Simulation summary

With DFT-r2SCAN, we obtain for orthorhombic NiPd6Al2 intermetallic [Fmmm] a 44 component of the elastic stiffness tensor in Voigt notation of 86.4 GPa, a 55 component of the elastic stiffness tensor in Voigt notation of 60.2 GPa and a 66 component of the elastic stiffness tensor in Voigt notation of 93.8 GPa.
Calculations on orthorhombic Mg5ZrZn6 intermetallic [Cmmm] with DFT-r2SCAN yield a 44 component of the elastic stiffness tensor in Voigt notation of 39.9 GPa, a 55 component of the elastic stiffness tensor in Voigt notation of 60.5 GPa and a 66 component of the elastic stiffness tensor in Voigt notation of 16.4 GPa.
With DFT-r2SCAN, we obtain for rhombohedral Y3Pd2Al7 intermetallic [R-3m] a 11 component of the elastic stiffness tensor in Voigt notation of 180 GPa, a 12 component of the elastic stiffness tensor in Voigt notation of 51.0 GPa, a 13 component of the elastic stiffness tensor in Voigt notation of 59.1 GPa, a 33 component of the elastic stiffness tensor in Voigt notation of 203 GPa, a 44 component of the elastic stiffness tensor in Voigt notation of 66.2 GPa and a 14 component of the elastic stiffness tensor in Voigt notation of -4.6 GPa.
Calculations on monoclinic CaCoF5 (calcium cobalt fluoride) [C2/m] with r²SCAN+U yield a 46 component of the elastic stiffness tensor in Voigt notation of -12.8 GPa.
Calculations on SrBiO2F [P21/m] with DFT-r2SCAN yield a 11 component of the elastic stiffness tensor in Voigt notation of 55.2 GPa, a 12 component of the elastic stiffness tensor in Voigt notation of 37.7 GPa, a 13 component of the elastic stiffness tensor in Voigt notation of 26.6 GPa, a 22 component of the elastic stiffness tensor in Voigt notation of 106 GPa, a 23 component of the elastic stiffness tensor in Voigt notation of 38.1 GPa and a 33 component of the elastic stiffness tensor in Voigt notation of 81.3 GPa.
Calculations on monoclinic K2Sc2NpSe6 (potassium scandium neptunium selenide) [C2/m] with r²SCAN+rVV10 yield a 46 component of the elastic stiffness tensor in Voigt notation of 6.9 GPa.
With r²SCAN+U, we obtain for triclinic Mn2NbV3O12 (manganese niobium vanadium oxide) [P1] a 24 component of the elastic stiffness tensor in Voigt notation of -16.7 GPa, a 25 component of the elastic stiffness tensor in Voigt notation of 12.5 GPa, a 26 component of the elastic stiffness tensor in Voigt notation of 25.2 GPa, a 34 component of the elastic stiffness tensor in Voigt notation of -16.5 GPa, a 35 component of the elastic stiffness tensor in Voigt notation of 16.7 GPa and a 36 component of the elastic stiffness tensor in Voigt notation of 14.7 GPa.
Calculations on monoclinic Mn3 O14 P4 Sr1 [P21/c] with r²SCAN+U yield a 11 component of the elastic stiffness tensor in Voigt notation of 135 GPa, a 12 component of the elastic stiffness tensor in Voigt notation of 56.9 GPa, a 13 component of the elastic stiffness tensor in Voigt notation of 69.4 GPa, a 22 component of the elastic stiffness tensor in Voigt notation of 121 GPa, a 23 component of the elastic stiffness tensor in Voigt notation of 65.9 GPa and a 33 component of the elastic stiffness tensor in Voigt notation of 175 GPa.
With DFT-r2SCAN, we obtain for orthorhombic MgTaNbO6 (magnesium tantalum niobium oxide) [P21212] a 44 component of the elastic stiffness tensor in Voigt notation of 75.4 GPa, a 55 component of the elastic stiffness tensor in Voigt notation of 85.8 GPa and a 66 component of the elastic stiffness tensor in Voigt notation of 100 GPa.
Calculations on Mn2FeTaO6 [R3] with r²SCAN+U yield a 11 component of the elastic stiffness tensor in Voigt notation of 316 GPa, a 12 component of the elastic stiffness tensor in Voigt notation of 155 GPa, a 13 component of the elastic stiffness tensor in Voigt notation of 120 GPa, a 33 component of the elastic stiffness tensor in Voigt notation of 244 GPa, a 44 component of the elastic stiffness tensor in Voigt notation of 71.4 GPa and a 14 component of the elastic stiffness tensor in Voigt notation of 10.4 GPa.
With r²SCAN+rVV10, we obtain for orthorhombic La2AgGaSe5 (lanthanum silver gallium selenide) [Cmc21] a 11 component of the elastic stiffness tensor in Voigt notation of 127 GPa, a 12 component of the elastic stiffness tensor in Voigt notation of 42.5 GPa, a 13 component of the elastic stiffness tensor in Voigt notation of 47.8 GPa, a 22 component of the elastic stiffness tensor in Voigt notation of 75.9 GPa, a 23 component of the elastic stiffness tensor in Voigt notation of 42.4 GPa and a 33 component of the elastic stiffness tensor in Voigt notation of 98.7 GPa.
With DFT-r2SCAN, we obtain for orthorhombic CaMgIrSn intermetallic [Cmc21] a 44 component of the elastic stiffness tensor in Voigt notation of 35.0 GPa, a 55 component of the elastic stiffness tensor in Voigt notation of 61.2 GPa and a 66 component of the elastic stiffness tensor in Voigt notation of 30.8 GPa.
With DFT-r2SCAN, we obtain for tetragonal MgHfPd4Zn2 intermetallic [P4/mmm] a 11 component of the elastic stiffness tensor in Voigt notation of 233 GPa, a 12 component of the elastic stiffness tensor in Voigt notation of 69.7 GPa, a 13 component of the elastic stiffness tensor in Voigt notation of 128 GPa, a 33 component of the elastic stiffness tensor in Voigt notation of 188 GPa, a 44 component of the elastic stiffness tensor in Voigt notation of 58.2 GPa and a 66 component of the elastic stiffness tensor in Voigt notation of 2.4 GPa.
With DFT-r2SCAN, we obtain for tetragonal Rb2AgLuF6 (rubidium silver lutetium fluoride) [I4/m] a 16 component of the elastic stiffness tensor in Voigt notation of -2.1 GPa.
With r²SCAN+U, we obtain for monoclinic Ni5O8 (nickel oxide) [C2/m] a 11 component of the elastic stiffness tensor in Voigt notation of 228 GPa, a 12 component of the elastic stiffness tensor in Voigt notation of 98.6 GPa, a 13 component of the elastic stiffness tensor in Voigt notation of 120 GPa, a 22 component of the elastic stiffness tensor in Voigt notation of 378 GPa, a 23 component of the elastic stiffness tensor in Voigt notation of 125 GPa and a 33 component of the elastic stiffness tensor in Voigt notation of 335 GPa.
Calculations on cubic Zr3AlC (zirconium aluminum carbide) [Pm-3m] with DFT-r2SCAN yield a 11 component of the elastic stiffness tensor in Voigt notation of 288 GPa, a 12 component of the elastic stiffness tensor in Voigt notation of 69.5 GPa and a 44 component of the elastic stiffness tensor in Voigt notation of 71.8 GPa.